formula & space group & functional & hydrogenic donor ionization energy E$_D$ [meV] & a$_B$* of a hydrogen-like donor [Å] & ε$_{static}$ (point-charge screening) \\
\hline
Mg$_2$Zn$_5$Ge$_4$TeO$_{18}$ & P3 & PBEsol & 21.67 & 23.7 & 14.0 \\
ScGaO$_2$(OH)$_2$ & Pm & r2SCAN & 72.42 & 7.6 & 13.0 \\
GaAlO$_3$ & Pna2$_1$ & r2SCAN & 39.73 & 14.1 & 12.8 \\
Na$_2$HfO$_3$ & C2/c & r2SCAN & 64.64 & 9.3 & 12.0 \\
Rb$_2$ScInO$_4$ & C2/m & r2SCAN & 38.30 & 13.3 & 14.1 \\
K$_4$Na$_5$Lu$_9$O$_{18}$ & C2/m & r2SCAN & 38.47 & 12.5 & 14.8 \\
BaCdZnO$_3$ & Imm2 & r2SCAN & 5.33 & 43.5 & 31.5 \\
MgGeO$_3$ ilmenite & - & r2SCAN & 60.97 & 11.5 & 10.2 \\
ScSb$_2$O$_4$Cl & P4/mmm & r2SCAN & 4.42 & 49.7 & 33.0 \\
ZnAl$_2$O$_4$ spinel & - & r2SCAN & 88.84 & 9.4 & 8.6 \\
Ba$_2$In$_2$O$_5$ & Ima2 & r2SCAN & 24.13 & 20.8 & 14.2 \\
LuGaGeO$_5$ & Pbam & r2SCAN & 34.89 & 15.1 & 13.6 \\
LaGaGeO$_5$ & Pbam & r2SCAN & 33.06 & 15.9 & 13.6 \\
Na$_2$CdS$_2$ & P$\bar{3}$m1 & r2SCAN & 14.35 & 30.5 & 16.4 \\
Na$_2$SnS$_3$ & C2/m & r2SCAN & 30.10 & 19.1 & 12.5 \\